First-principles data

Formula, Case, Functional, Remark, Maxwellian electron-impact ionization rate coefficient at Te = 2 eV [m³/s], Maxwellian electron-impact ionization rate coefficient at Te = 3 eV [m³/s], Maxwellian electron-impact ionization rate coefficient at Te = 5 eV [m³/s], Maxwellian electron-impact ionization rate coefficient at Te = 10 eV [m³/s]
gaseous GaMe3(PH3), name: trimethyl(phosphine)gallium, binary-encounter-Bethe (BEB) theory on G0W0 levels//ωB97X-D3(BJ), not checked against measurements, 5.6e-16, 4.3e-15, 2.7e-14, 1.4e-13